Calculated properties

formula, space group, system, functional, calculated energy gap [eV]
SnPtSe, -, "slab cut parallel to the (100) plane, about 9 Å thick, with Pb for the outermost Sn", r²SCAN, 0.00
MoBa3O6 (010) surface, "C2/m, No. 12", 6.0 Å film, r²SCAN, 2.93
BiYLa (100) surface, "P4/nmm, No. 129", 4.6 Å film, HISS, 0.00
In3PdRu2Sc3 (10-10) surface, "P-62m, No. 189", 6.6 Å film, PBEsol+DMFT, 0.00